DFT results

When the band of the bend of OH bonded to Si (mixed with the motion of the slab's own bonds; the higher in wavenumber of 2 such; one mode per cell) at the reacting site before the step O-H* + SiCl4 → O-SiCl3* + HCl on amorphous SiO2 with 4.1 OH per nm² (1.5 nm² cell) is calculated with rev-vdW-DF2 (remark: such values missed their lab check in r2SCAN+rVV10; one small patch, and a learned potential made the glass; less sure, as it couples to atoms that were held), the harmonic wavenumber is 852 cm-1.
We ran DD-PBE0 on HSE06 geometries on C on O's site next to Mg on Hf's site in monoclinic HfO2 (space group P21/c) (charge +1, spin 1/2, on the O site with 3 Hf at a mean 2.08 Å, about C1 symmetry, nucleus: Hf with 7 O at 2.01 to 2.27 Å and 1 C at 2.66 Å, 2.66 Å from the atom with the most spin) (remark: the isotropic part lacks core polarization) and found that its isotropic ¹⁷⁷Hf hyperfine coupling a is 22.9 MHz and its axial ¹⁷⁷Hf hyperfine coupling b (A∥ = a + 2b) is 1.21 MHz.